We ran r²SCAN+rVV10 on a free-standing (010) film of 5 cation layers cut from β (C2/m) Ga2O3 (indexed on a 12.2 × 3.0 × 5.8 Å cell, bare) (remark: not checked against measurements; it may have no barrier to the lower form; only metastable) and found that its longitudinal surface stress along the 5.81 Å edge of the surface cell (negative if compressive) is -0.83 N/m, its τ⊥ (surface stress normal to the 5.81 Å cell edge, tension positive) is 1.20 N/m and its unsigned shear surface stress along the cell's 5.81 Å side is 0.00 N/m.